| Formula | Symmetry | Functional | Bulk modulus [GPa] |
|---|---|---|---|
| BaSrGe4Sb4 | P2/m | rVV10 | 36 |
| Ge2SnS2Te | P3m1 | PET-MAD-S 1.6 (machine-learned potential) | 28 |
| Cs2MgGeTe4 | I-42m | PBEsol | 17 |
| MgGeP2O8 | C2/m | PET-OMAD-S (machine-learned potential) | 93 |